First-principles data

r²SCAN run on SrGaSi (strontium gallium silicide) in I4₁md, #109, neutral C in an interstitial position (Cᵢ), 30-site supercell, all Δμ = 0 relative to the elemental phases finished: defect formation energy = 1.70 eV